When P on Si's site next to P on Si's site in β-Si3N4 (P63/m) (charge -1, spin 1/2, about C1 symmetry, nucleus: Si with 4 N at 1.72 to 1.74 Å, 2.59 Å from the atom with the most spin) is calculated with PBEsol on HSE06 geometries (remark: this charge is never the stable one; the isotropic part lacks core polarization), the isotropic ²⁹Si hyperfine coupling a is -15.1 MHz and the axial ²⁹Si hyperfine coupling b (A∥ = a + 2b) is -2.45 MHz.
We ran PBEsol on HSE06 geometries on B_i in 4H-SiC (4H polytype, charge 0, spin 1/2, about Cs symmetry, nucleus: Si with 3 C at 1.86 to 1.87 Å and 1 B at 1.87 Å, 2.88 Å from the atom with the most spin) (remark: this charge is never the stable one; the isotropic part lacks core polarization) and found that its isotropic ²⁹Si hyperfine coupling a is -124 MHz and its axial ²⁹Si hyperfine coupling b (A∥ = a + 2b) is -12.0 MHz.
When the (V_Si + H_i) complex in Si2N2O (Cmc21, orthorhombic) (charge -2, spin 1/2, about C1 symmetry, nucleus: Si with 1 O at 1.63 Å and 3 N at 1.70 to 1.75 Å, 1.7 Å from the atom with the most spin) is calculated with PBEsol on HSE06 geometries (remark: the isotropic part lacks core polarization), the isotropic ²⁹Si hyperfine coupling a is 14.0 MHz and the axial ²⁹Si hyperfine coupling b (A∥ = a + 2b) is -2.41 MHz.
When the (In_Si + C_i) complex in diamond cubic Si (Fd-3m, cubic) (charge 0, spin 1/2, about Cs symmetry, nucleus: Si with 4 Si at 2.33 to 2.36 Å, 3.16 Å from the atom with the most spin, mean of 2 alike) is calculated with HSE06 (remark: sensitive to the k-mesh; rough, as it's sensitive to the k-mesh; the isotropic part lacks core polarization), the isotropic ²⁹Si hyperfine coupling a is -34.6 MHz and the axial ²⁹Si hyperfine coupling b (A∥ = a + 2b) is -4.81 MHz.